Formula	Space group	Method	Remark	Net moment [μB per atom]
Al3IrLu3Si2	#189	GGA-PBE	-	0.00
FeMn2	#164	r²SCAN	-	0.28
TiNbZn6	Fm-3m	r²SCAN	-	0.19
RhCo2Cl6	#58	r2SCAN+rVV10	-	0.00
Ag3SiF7	#8	HSE	-	0.00
Tl5O2I	#11	r2SCAN+rVV10	-	0.00
GaNi6Se2	#107	GGA-PBEsol	-	0.00
LiV3O12Te2	#2	r²SCAN	-	0.00
BiNaK2O4	#13	GGA-PBE	-	0.00
IrTlS2	#166	r2SCAN+rVV10	-	0.00
Au7P10I	#162	r²SCAN	-	0.00
Cd2Tl2Te3	#119	r²SCAN	-	0.00
MoHfI7	#12	r2SCAN+rVV10	-	0.00
Sb2Se2S	#62	r2SCAN+rVV10	-	0.00
IrSeBr	#216	r2SCAN+D4	-	0.00
VWB2O6	#148	r2SCAN+U	-	0.50
AuMgLi2	#216	r²SCAN	-	0.00
MnLiF3	#146	r²SCAN	the magnetic order is undecided	0.75
Hg2SnSe4	I-4	r²SCAN	-	0.00
Li2SiN2	#122	r²SCAN	-	0.00
La8C11N22I2	#44	r2SCAN+rVV10	-	0.00
GaK4F5	#1	r2SCAN+rVV10	-	0.00
YLuCl6	#146	r²SCAN	-	0.00
Ga5Pd	#140	GGA-PBE	-	0.00
IrCa	#221	r²SCAN	-	0.00
SnYP2	#129	GGA-PBE	-	0.00
Ag4RbAs2	#194	r²SCAN	-	0.00
Ni2RbS3	#166	r2SCAN+rVV10	-	0.00
KClO3	#198	GGA-PBE	-	0.00
BaNiS2	P4/nmm	GGA-PBEsol	-	0.00
RuCrO4	#113	r2SCAN+U	-	0.00
WNi2Si	#156	r²SCAN	-	0.13